* K2TeBr4I2 (space group C2/m), (001) surface plane, 12.9 Å thick: vdW-DF-cx theoretical direct gap Eg,dir 2.104 eV
* Mg5Rh4Ga2 (space group P-1), (001) surface plane, 7.5 Å thick: HISS E_vac − EF 3.9 eV
* TaNbAgF12 (space group P1): SG4 (remark: doubtful: it includes the strain energy of another functional's geometry) formation enthalpy -2.7 eV/atom
* Ta3Pt4 (space group I4/mmm), (110) surface plane, 9.5 Å thick: HSE06 hybrid DFT theoretical E_gap 0.0 eV
* WTe2 (space group Pnma): rVV10 DOS near EF (about ±0.4 eV) 0.287 states/eV per atom
* ScRhPtSn (space group I-4m2): PET-MAD-S 1.6 (machine-learned potential) (remark: without LO-TO splitting) highest-frequency Γ mode without LO–TO splitting 250 cm⁻¹
* Pt3Ga (space group I4/mcm), (101) surface plane, 6.7 Å thick: r2SCAN+SOC (remark: doubtful: it includes the strain energy of another functional's geometry) surface energy per unit area 1.6 J m⁻²
* LiOsCl6 (space group C2/m), Cl_Li^{0} defect, 32-site supercell, all Δμ = 0 relative to the elemental phases: r2SCAN meta-GGA (remark: doubtful: it includes the strain energy of another functional's geometry) formation energy 5.0 eV
* hexagonal close-packed Ni, Pd_Ni defect, 1/36 substitution: r2SCAN+rVV10 (remark: doubtful: it includes the strain energy of another functional's geometry) substitutional energy 0.3 eV
* Cu2SiSeTe2 (space group Cmc2_1): PBEsol+D3 (remark: doubtful: the gap is so narrow that the bands may be inverted) electron effective mass m* 0.38 m_0
* Mn3B2 (space group P4/mbm), (101) surface plane, 7.7 Å thick: r2SCAN meta-GGA (remark: doubtful: it includes the strain energy of another functional's geometry) surface energy per unit area 3.1 J m⁻²
* Mg6TiO8 (space group Fm-3m), Sb_Mg defect, 1/24 substitution: r2SCAN+rVV10 (remark: doubtful) total spin magnetic moment of the cell 1 μB